1. CrB-type VB (space group Cmcm): DFT-PBE magnetic moment 0.00 μB per atom
2. Li3Sc3Nb2C4 (space group P-3m1, No. 164): DFT-r2SCAN magnetic moment 0.07 μB per atom
3. TmPd2Si2 (space group I4/mmm, No. 139): DFT-PBE (remark: 4f moments left out) magnetic moment 0.00 μB per atom
4. CsLuSeBr2 (space group Pnma, No. 62): r2SCAN+rVV10 magnetic moment 0.00 μB per atom
5. Li2ZrCl6 (space group R-3, No. 148): r2SCAN+rVV10 magnetic moment 0.00 μB per atom
6. Mn3Cu3Ga2 (space group P-6m2, No. 187): DFT-r2SCAN magnetic moment 0.00 μB per atom
7. VF2 (space group I41/amd, No. 141): r2SCAN+U magnetic moment 0.00 μB per atom
8. Y3ScO6 (space group R-3, No. 148): DFT-PBE magnetic moment 0.00 μB per atom
9. Sr2CoO2Cl2 (space group I4/mmm): r2SCAN+U+rVV10 magnetic moment 0.00 μB per atom
10. LiLuO2 (space group P21/c, No. 14): DFT-HSE06 magnetic moment 0.00 μB per atom
11. Ta5C4 (space group I4/m): DFT-PBE magnetic moment 0.00 μB per atom
12. HfFeNi2B2 (space group Cmmm): DFT-r2SCAN magnetic moment 0.00 μB per atom